Task: estimate the r²SCAN result for the coincidence interface of tetragonal MoSi2(110) with Ti(0001) (heterointerface cell of 4:9 surface cells at 0.1°, Ti lattice strained to fit by 2.8% and 2.5%) (remark: not checked against measurements; an idealized interface).
Answer: work of separation between the interfacial MoSi2 layer and the rest of the MoSi2 3.75 J m-2

Q: What does RPBE//rev-vdW-DF2 give for adsorbed CH on the Si/Ti-terminated (0001) surface of Ti5Si3 (1.44 nm² surface supercell) (remark: not checked against measurements; the surface itself rearranges; its magnetic state may differ from rev-vdW-DF2's)?
A: The adlayer formation energy per adsorbate at 9.0/nm², with gaseous CH4 and H2 as reference states is 1.62 eV.